Crystal; System; Method; Remark; ³¹P Fermi contact hyperfine constant [MHz]; b(³¹P) (A∥ = a + 2b) [MHz]
4H-SiC; P-Mg pair (P_C–Mg_Si), 4H polytype, charge +1, spin 1, on the quasi-cubic site of C and the quasi-cubic site of Si, about Cs symmetry, nucleus: P with 3 Si at 2.14 to 2.16 Å and 1 Mg at 2.36 Å, part of the defect, 3.19 Å from the atom with the most spin; PBEsol on HSE06 geometries; "the isotropic part lacks core polarization; in a test radical the isotropic part was over 25% off the all-electron value"; 57.2; 15.2
InP; P-on-In antisite, charge +1, spin 1/2, about C3v symmetry, nucleus: P with 1 P at 2.28 Å and 3 In at 2.62 to 2.66 Å, 3.98 Å from the atom with the most spin, mean of 3 alike; DD-PBE0 on HSE06 geometries; "its structure isn't quite that of the measured centre; the isotropic part lacks core polarization"; 95.6; 20.3
GaP; vacancy-Zn pair (Va_P–Zn_Ga), charge +1, spin 1/2, about C3v symmetry, nucleus: P with 4 Ga at 2.36 Å, 5.8 Å from the atom with the most spin, mean of 3 alike; HSE06; "this charge is never the stable one; the isotropic part lacks core polarization"; 13.8; 2.87
zircon-type HfSiO4; Y-P pair (Y_Hf–P_Si), charge -1, spin 1/2, about C1 symmetry, nucleus: P with 4 O at 1.58 to 1.68 Å, part of the defect and with the most spin; PBEsol on HSE06 geometries; "this charge is never the stable one; the isotropic part lacks core polarization; in a test radical the isotropic part was over 25% off the all-electron value"; 2664; 116